Simulation summary

Calculations on half-Heusler HfNiSn with DFT (PBE) yield a hole mass (harmonic mean over directions) of 0.551 m_e.

Calculations on GeHf2N4 (Pm, no. 6) with DFT (PBE) (remark: doubtful) yield a hole mass (harmonic mean over directions) of 2.080 m_e.